monoclinic HfVO₄ (P2/c), neutral Hf antisite on the vanadium site, 24-atom cell, μi = μi(pure element); r2SCAN; formation energy -2.65 eV
hexagonal LaNi₆Ge₄ (P-6m2), neutral vacant Ge site (10-fold site), 33-atom cell, μi = μi(pure element); r2SCAN; formation energy 2.04 eV
monoclinic Ga₃Al₅N₇As (Cm), neutral vacant Ga site (site 1 of 3), 32-atom cell, μi = μi(pure element); PBEsol; formation energy 1.36 eV
monoclinic Cu₆Zn₅Ge (P2/m), neutral vacant Cu site (next to 4 Cu, 2 Ge and 6 Zn), 24-atom cell, μi = μi(pure element); HSE06 (remark: doubtful: it includes the strain energy of another functional's geometry); formation energy 0.39 eV